First-principles data

PET-OMat-S (machine-learned potential) gives Ge substituting for Al in AlBN2 (P3m1) (1 in 9) a substitutional energy of 3.10 eV.

PET-OMat-S (machine-learned potential) gives Ga substituting for Si (site 3 of 3) in GeSi3 (Pmma) (1-in-24 replacement) a substitutional energy of 0.39 eV.

SevenNet-0+D3(BJ) (machine-learned potential) gives Se substituting for N in β-GaN (1-in-16 replacement) a substitutional energy of 2.80 eV.

PET-MAD-S 1.6 (machine-learned potential) gives Sn substituting for In (site 2 of 2) in AlGa2In2Sb5 (Cm) (1-in-6 replacement) a substitutional energy of 0.55 eV.

DFT-LDA predicts that Pb substituting for Sn in vacancy-ordered double perovskite Rb2SnBr6 (Fm-3m) (1 in 4) (remark: doubtful: it includes the strain energy of another functional's geometry) has a substitutional energy of 1.31 eV.

r²SCAN+rVV10 gives Fe substituting for Ni (next to 1 Ge, 6 Ni and 6 Si) in Ni4GeSi3 (R3) (1 in 16) (remark: doubtful: it includes the strain energy of another functional's geometry) a substitutional energy of -0.13 eV.

DFT (PBE) gives Cu substituting for Pd in AuPd (R-3m) (1-in-16 replacement) (remark: doubtful) a substitutional energy of -0.05 eV.

PBE+D3 predicts that Ge substituting for As in Al2PAs (R3m) (1 in 7) (remark: doubtful: it includes the strain energy of another functional's geometry) has a substitutional energy of 2.03 eV.

DFT (PBEsol) gives Mg substituting for Ga (site 1 of 4) in Ga4InAs5 (R3m) (1-in-16 replacement) a substitutional energy of 0.31 eV.

DFT (PBE) predicts that Zn substituting for Ti (site 2 of 2) in Ti4C3 (R-3m) (1-in-16 replacement) (remark: doubtful: it includes the strain energy of another functional's geometry) has a substitutional energy of 2.00 eV.

MS2 predicts that Cd substituting for Sb in Ag3SbSe3 (R3c) (1-in-4 replacement) (remark: doubtful: it includes the strain energy of another functional's geometry) has a substitutional energy of -0.06 eV.

PET-OMat-S (machine-learned potential) gives In substituting for Ge in Ge3Si3N8 (P-6) (1-in-6 replacement) a substitutional energy of 2.59 eV.